Simulation summary

Measurements on Ge (phase not stated) find a bulk modulus of 77 GPa (powder, from equation-of-state fit, energy-dispersive X-ray diffraction). germanium (Ge) (R-3m) was studied in HSE06 (remark: doubtful), where its bulk modulus B equals 82 GPa. Rb₂BaCd₂SeS₃ (Cm) was studied in r²SCAN, where its electron effective mass equals 0.30 m₀. Within r²SCAN+SOC, substitutional germanium on the aluminum site (Ge_Al) (next to 6 Rh and 2 Ru) in RuRh₅Al₆ (Immm) (1 out of 12) (remark: doubtful) is found to have a ΔE_sub of 1.73 eV. The (11-20) surface of LiBeAs (P63mc) (5.8 Å film) was studied in rev-vdW-DF2 (remark: doubtful: it includes the strain energy of another functional's geometry), where its E_surf equals 0.99 J/m2. Within HISS, the SrYSe₂F(100) surface (P4/nmm) (8.1 Å thin film) (remark: doubtful: it includes the strain energy of another functional's geometry) is found to have an E_surf of 0.70 J/m2. Substitutional germanium on the carbon site (Ge_C) (next to 3 Mo and 3 Zr) in Zr₂TiMoC₄ (R3m) (1 out of 16) was studied in r²SCAN (remark: doubtful: the cell, or its vacuum, may be too small for this result), where its mean density of states in a window of roughly ±0.4 eV centred on EF equals 0.206 states/eV per atom. Na3LiO4 (Amm2) was studied in GGA-PBEsol, where its volume per atom equals 13.8 A^3/atom. Within r²SCAN, Ba2Sr2PbTe5 (Amm2) is found to have a calculated bandgap energy of 1.67 eV. Within GGA-PBEsol, neutral nitrogen at an interstitial site (Nᵢ) in CaY₈ (I4/mmm) (27-atom simulation cell) is found to have a mean density of states in a window of roughly ±0.4 eV centred on EF of 1.469 states/eV per atom. InGa₃P₂As₂ (P3m1) was studied in HLE17, where its calculated maximum gap around the Fermi energy equals 0.817 eV and its calculated energy gap between occupied and unoccupied states equals 0.817 eV. Within r²SCAN, a neutral Zr vacancy (3-fold site) in Zr4CuC2N (R-3m) (32-atom cell, from the pure elements) is found to have a ΔEf of 4.26 eV. Within SOGGA, a neutral Ba vacancy in Ba2ZnGa4Ge3 (P-4m2) (30-atom cell) is found to have a mean density of states in a window of roughly ±0.4 eV centred on EF of 0.338 states/eV per atom. Within r²SCAN+SOC, Mg5Pd (P4/mmm) (remark: doubtful: it includes the strain energy of another functional's geometry) is found to have a formation energy per atom of -0.24 eV/atom. GaAl₅GeBN₈ (Fmm2) (dopants on mutually distant sites) was studied in r²SCAN, where its cell parameter a equals 12.13 Å, its b equals 12.53 Å, its length of lattice vector c equals 8.522 Å and its minimum distance between the two germanium atoms equals 4.046 Å. The (110) surface of PdCuAl2 (Fm-3m) (8.5 Å film) was studied in r²SCAN (remark: doubtful), where its mean density of states in a window of roughly ±0.2 eV centred on EF equals 0.380 states/eV per atom. Y₃Sc₂InN₆ (Pmm2) was studied in EV93, where its hole effective mass (harmonic mean over directions) equals 0.434 m₀. the anti-post-perovskite V₃PN(110) surface (5.9 Å thin film) was studied in PBEsol+DMFT, where its maximum long-time d-shell magnetic moment in the paramagnetic phase equals 0.528 Bohr magnetons, its largest equal-time local magnetic moment of any d shell equals 1.973 Bohr magnetons and its m*/m_band equals 1.407. A freestanding sheet of CrAlSe₃ (P2₁/m) (1L) was studied in rVV10, where its formation energy per atom equals -0.56 eV/atom. Substitutional strontium on the barium site (Sr_Ba) in BaPdNiO₄ (Imma) (1 out of 4) was studied in HSEsol, where its calculated maximum gap around the Fermi energy equals 1.990 eV, its calculated energy gap between occupied and unoccupied states equals 1.990 eV, its total spin magnetic moment of the cell equals 8 Bohr magnetons and its maximum local spin moment equals 1.719 Bohr magnetons. Nb3W2Mo2 (R-3m) was studied in PET-OMAD-S (machine-learned potential) (remark: without LO-TO splitting), where its top zone-centre optical mode equals 237 1/cm. Substitutional selenium on the bromine site (Se_Br) in Rb₃ScBr₆ (R-3) (1 out of 18) was studied in HSE06 (remark: doubtful), where its calculated maximum gap around the Fermi energy equals 1.934 eV. Substitutional selenium on the sulfur site (Se_S) in Ti₇As₂S₂ (Imm2) (1 out of 6) was studied in GGA-PBEsol, where its mean density of states in a window of roughly ±0.4 eV centred on EF equals 0.653 states/eV per atom. Within r²SCAN, the (010) surface of TaMo (C2/m) (6.8 Å film) is found to have an average nearest-neighbor distance ⟨dNN⟩ of 2.701 Å, a film thickness (nucleus to nucleus) of 4.501 Å and a minimum interatomic distance of 2.653 Å. Ni₂SnS₄ (Fd-3m) was studied in r²SCAN+rVV10, where its volume per atom equals 17.9 A^3/atom.